{"formula": "cubic ordered Ga0.875Al0.125As", "sg": "F-43m", "case": "substitutional Ru on the Al site, ordered alloy", "xc": "DD-RSH-CAM", "closest ruthenium–arsenic distance, charge state -2 [Å]": 2.43, "magnitude of the Ru displacement from its lattice site for defect charge -2 [Å]": 0.01}